| crystal | system | method | remark | formation energy (charge +1) [eV] | formation energy (charge -1) [eV] |
|---|---|---|---|---|---|
| N on O's site in amorphous In-Ga-Zn oxide (In:Ga:Zn = 1:1:4) | at an O site originally bonded to Ga at 1.84 Å, Zn at 1.99 Å, In at 2.18 Å, Zn at 2.25 Å, Fermi level at the conduction band minimum, against ½N2 and ½O2 | HSE | a learned potential made the glass; not checked against measurements, and a related check on crystals missed; one site in one model | 5.97 | 3.69 |